{"compound": "NiClI", "system": "two-dimensional (2D) nanosheet, +0.5% biaxial strain in its plane", "method": "HSE03", "maximum site-projected spin moment [μ_B]": 1.533}
{"compound": "L10 NiZn", "space_group": "P4/mmm", "method": "DFT-PBE", "remark": "without LO-TO splitting", "highest phonon wavenumber at q = 0 (without LO–TO splitting) [1/cm]": 249}
{"compound": "Ga3InN4", "space_group": "C2/m", "method": "DFT-PBE", "ρ_calc [g/cm³]": 7.219, "average nearest-neighbour interatomic distance [Å]": 2.106, "lattice constant a [Å]": 10.29, "b [Å]": 3.071, "c [Å]": 5.596, "angle β between the conventional lattice vectors a and c [°]": 98.55}
{"compound": "MnCo3", "space_group": "Pm-3m", "system": "on the lattice of TiCo3", "method": "MACE-MPA-0 (machine-learned potential)", "lowest optical phonon frequency at Γ (imaginary shown as negative) [1/cm]": 140.7}
{"compound": "Hf₂GeO₆", "space_group": "P-3m1, trigonal", "method": "DFT-PBEsol", "mean atomic volume [A^3/atom]": 10.1}
{"compound": "LuAgSe₂", "space_group": "P2₁2₁2₁, orthorhombic", "system": "-1.2% uniaxial strain along [100]", "method": "DFT (r2SCAN)", "theoretical VBM–CBM gap [eV]": 1.59}
{"compound": "MgPbO₂", "space_group": "P4mm, tetragonal", "method": "revPBE", "theoretical VBM–CBM gap [eV]": 1.91}
{"compound": "CuGaSi", "space_group": "P4/nmm", "system": "-4.5% biaxial strain in the (001) plane", "method": "PET-MAD-S 1.6 (machine-learned potential)", "energy relative to the unstrained structure [meV per atom]": 15.89, "mean in-plane stress σ_∥ (positive = tensile) [GPa]": -3.566}
{"compound": "NbWS₄", "space_group": "Cm, monoclinic", "system": "+1% biaxial strain in the (100) plane", "method": "DFT (LDA)", "density of states within about 0.2 eV of the Fermi energy [states/eV per atom]": 0.432}
{"compound": "Li₇NbO₆", "space_group": "R3, rhombohedral", "system": "+2% biaxial strain in the (10-10) plane", "method": "DFT-PBE", "remark": "doubtful", "electron effective mass m* [m_e]": 2.62}
{"compound": "ZrS₂", "space_group": "P2₁/c, monoclinic", "system": "-1.2% biaxial strain in the (001) plane", "method": "DFT-PBEsol", "maximum first-shell bond length around zirconium [Å]": 2.633, "ε_zz (z normal to the (001) plane) [%]": 1.259}
{"compound": "ordered W₀.₅Mo₀.₅SeTe", "space_group": "P-6m2, hexagonal", "system": "+2.25% uniaxial strain along [1-100]", "method": "PBE+rVV10L", "theoretical VBM–CBM gap [eV]": 0.54}
{"compound": "ordered WSnS₁.₅Se₂.₅", "space_group": "Pm, monoclinic", "method": "r²SCAN+rVV10", "density of states within about 0.4 eV of the Fermi energy [states/eV per atom]": 0.349}
{"compound": "CdSnSeTe", "space_group": "R3m, rhombohedral", "method": "DFT-PBE", "lattice constant a [Å]": 4.328, "c [Å]": 20.89, "ρ_calc [g/cm³]": 6.433, "average nearest-neighbour interatomic distance [Å]": 2.987}
{"compound": "In3AlSb4", "space_group": "R3m", "method": "MACE-MPA-0 (machine-learned potential)", "mean atomic volume [A^3/atom]": 34.5}
{"compound": "21R-SiC", "space_group": "R3m", "system": "+1.5% uniaxial strain along [0001]", "method": "PET-OMat-S (machine-learned potential)", "energy relative to the unstrained structure [meV per atom]": 3.561, "σ_uniaxial (tensile > 0) [GPa]": 7.349}